DFT results

r2SCAN meta-GGA predicts that AsP6Sb (#146) has a computed band gap of 1.02 eV.
HSE12s gives IrPdTi6 (#139) a computed band gap of 0.00 eV.
HSE06 hybrid DFT predicts that Cu3GeLa4 (#25) ((001) in-plane biaxial strain of +2.4%) has a computed band gap of 0.00 eV.
r2SCAN meta-GGA predicts that Hg6S5Se (#21) has a computed band gap of 0.00 eV.